* organosilicate glass (SiCOH) with CH2 as a quarter of its bridges (modelled as Si32C16O48H32), reaction Si-O + CH3OH → Si-OCH3 + H-O of one molecule with one Si-O bond, at one 1.64 Å bond picked for a low transition state, with the attacked Si bonded to 3 O and 1 C, and the leaving O to 2 Si at an angle of 131° to the bond: transition-state theory on r²SCAN+rVV10 (remark: not checked against measurements; the glass is a bond-switching model; may be several orders of magnitude too high; the highest of 2 saddles; rough, as the saddle's unstable mode wasn't resolved; no tunnelling or back reaction) log10 of the rate constant in s⁻¹ (once the molecule is beside the bond, 25 °C) -12.1, log10 of the rate per bond in s⁻¹ (in equilibrium with the gas at 1 bar, 25 °C) -12.1